DFT results

We ran r2SCAN-D4//ωB97X-D3(BJ) on the polar dissociation of an isolated MoF3Cl2 molecule to MoF3Cl⁺ and Cl⁻ by electron impact (remark: not checked against measurements) and found that its minimum energy thermochemically required for the reaction at 0 K is 8.24 eV. When the reaction Ru(EtCp)2 → C14H17Ru* + H* (by C-H scission; Ru(EtCp)2 = bis(ethylcyclopentadienyl)ruthenium) at a full inhibitor layer of 1-octanethiol (bound by OctSH → C8H17S* + ½ H2; 6.1 per nm²) on Cu(111) (clean surface) (lateral cell area: 1.48 nm²) is calculated with r2SCAN+rVV10 (remark: not checked against measurements; a structure isn't fully relaxed; a surface atom is drawn up, over an unknown barrier; from a constrained structure, not a true saddle), the transition-state level, with the zero of energy at the separated reactants is 9.06 eV, the ΔE‡ (from the adsorbed state) is 9.51 eV and the inhibitor-induced shift in transition-state energy (inhibited minus uninhibited surface, each at its best site) is 9.11 eV. We ran r2SCAN ΔSCF on an O atom (neighbours Ga at 1.84 Å (which has 3 O), In at 2.12 Å (5 O), In at 2.13 Å (6 O); 2.94 Å from the defect) at an O vacancy (charge 0; the missing O was bonded to 2 Ga and 1 Zn; nearest metals Zn at 1.3 Å, Ga at 1.6 Å, Ga at 1.7 Å, Ga at 3.5 Å and In at 3.8 Å) in InGaZnO4 (amorphous, low density, 4.75 g/cm³) (remark: not checked against measurements; a learned potential made the glass) and found that its O 1s chemical shift in binding energy, referenced to the average of all O sites in the defect-free film is -0.11 eV. We ran DFT (PBEsol) on the band of the rock of CH3 bonded to N (mixed with the rock of CH3 bonded to C; the lower in wavenumber of 2 such; 4 modes per cell) at the reacting site after the step O-H* + O-Hf(NEtMe)3* → (O)2Hf(NEtMe)2* + HNEtMe (earlier: Hf(NEtMe)4 binds at O-H and loses NEtMe as HNEtMe) on a-SiO2 terminated by OH at an areal density of 4.1 nm⁻² (lateral cell size 1.5 nm²) (remark: not checked against measurements; one small patch, and a learned potential made the glass; the product may have lower forms; rough, from few k-points) and found that its IR intensity per cell summed over both in-plane directions is 7.4 km/mol. When an H atom (of a hydroxyl; nearest O at 0.975 and 1.82 Å; its O has Ga at 1.93 Å (which has 5 O), In at 2.33 Å (4 O)) at interstitial H (charge -1; as a hydroxyl; nearest metals Ga at 2.5 Å, Ga at 2.6 Å, Zn at 2.6 Å, In at 2.8 Å and Ga at 2.8 Å) in amorphous mixed oxide of indium, gallium and zinc in the atomic proportions 1:2:1 is calculated with HSE06 on r2SCAN geometries (remark: such values missed their lab check, which had only other elements; a learned potential made the glass; it may ionize in a larger cell; metals trap two of the electrons, and in HSE06 such forms are almost never as stable as charge +1), the quadrupolar coupling C_Q(²H) is 0.256 MHz and the quadrupole asymmetry parameter η is 0.04. We ran optB88-vdW//r2SCAN+rVV10 on the reaction O-H* + Ru(PhEt)(Et-chd) → O-Ru(PhEt)(Et-chd·H)* (Ru(PhEt)(Et-chd) = (1-ethyl-1,4-cyclohexadiene)(ethylbenzene)ruthenium) on a-HfO2 with an OH site density of 6.7 sites/nm² (lateral cell area: 1.19 nm²) (remark: r2SCAN+rVV10 missed its lab check on barriers; a lower path may exist; a structure isn't fully relaxed; crowded by its periodic images; one patch of a glass that a learned potential made) and found that its ΔE‡ (from the adsorbed state) is 1.35 eV and its transition-state level, with the zero of energy at the separated reactants is -0.19 eV. When a neutral Ge atom on Si's site in biaxially strained H-covered Si(001)-(2×1), ε = −1.5% (2.29 nm² slab cell) is calculated with HSE06-D3(BJ)//r2SCAN+rVV10 (remark: r2SCAN+rVV10 missed its lab check), the E_seg, 9th → 6th layer (negative if favorable) is 0.00 eV. We ran vdW-DF2 on NH on the bare ruthenium (0001) surface (intact molecule, surface coverage 0.99 nm^-2) (remark: the same calculation in r2SCAN+rVV10 missed its lab check) and found that its adsorbate binding energy E_b (more negative = stronger binding) is -4.68 eV.